Calculated properties

Task: estimate the TASK result for the (11$\bar{2}$0) surface plane of rhombohedral KScS$_{2}$ in R$\bar{3}$m (9.5 Å thick film).
Answer: computed E$_{gap}$ 2.58 eV

Task: estimate the vdW-DF3-opt1 result for orthorhombic Sr$_{2}$PdCuAs$_{4}$ in Amm2 (remark: doubtful: it includes the strain energy of another functional's geometry).
Answer: formation energy -0.73 eV per atom

Task: estimate the r²SCAN result for a neutral vacancy on the Al sublattice in orthorhombic In$_{2}$AlP$_{3}$ in C222$_{1}$ (supercell size: 24 atoms, reference: pure elements).
Answer: E$_{form}$ 5.43 eV

Q: What does PET-OMat-S (machine-learned potential) give for a neutral S vacancy (site 1 of 6) in NbWS3Se in P3m1 (48-atom cell, from the pure elements) (remark: doubtful: it includes the strain energy of another functional's geometry)?
A: The E$_{form}$ is 3.43 eV.

Task: estimate the rMS-RPBEl result for Tl substituting for Al in monoclinic Pt$_{4}$Pd$_{3}$Al in C2/m (on 1 of 4 sublattice sites) (remark: doubtful: it includes the strain energy of another functional's geometry).
Answer: substitutional energy 3.17 eV

Task: estimate the GGA-PBEsol result for Si substituting for B (site 1 of 2) in triclinic InAl$_{3}$B$_{2}$As$_{6}$ in P1 (on 1 of 4 sublattice sites).
Answer: substitutional energy -1.01 eV

Q: What does MACE-MPA-0 (machine-learned potential) give for rhombohedral Ga$_{3}$B$_{2}$P$_{3}$Sb$_{2}$ in R3m?
A: The incompressibility is 78 GPa.

Q: What does MACE-MPA-0 (machine-learned potential) give for Cu substituting for Pd (site 3 of 4) in tetragonal Pd$_{9}$NiIn$_{2}$ in P4/mmm (on 1 of 18 sublattice sites)?
A: The substitutional energy is 0.14 eV.

Q: What does MS-PBEl give for an atomically thin sheet of orthorhombic WOF$_{3}$ in Cmcm (2-layer-thick film)?
A: The computed E$_{gap}$ is 0.00 eV.

Q: What does LDA give for a neutral vacancy on the Ba sublattice (site 1 of 2) in tetragonal Ba$_{3}$CaSe$_{4}$ in P4/mmm (32 atoms/cell) (remark: doubtful: the moment doesn't fit the electron count, so bands are partly filled on this k-mesh)?
A: The net magnetic moment of the simulation cell (spin only) is 0.970 μB and the maximum spin magnetic moment on a single atom is 0.153 μB.

Q: What does GGA-PBEsol give for a substitutional Cu dopant in Ru (ruthenium) (doped with 2.78% copper and biaxially strained by +1.6% in the (0001) plane)?
A: The unit-cell parameter a is 2.732 Å, the lattice parameter c is 4.208 Å, the avg. dopant–NN distance (12 neighbors) is 2.699 Å and the lattice volume change on a per-atom basis is -0.026 %.

Task: estimate the r²SCAN result for a neutral In vacancy (site 5 of 5) in Sr3ScIn12 in P4/mmm (32-atom cell).
Answer: density of states within about 0.4 eV of the Fermi energy 0.497 states/eV per atom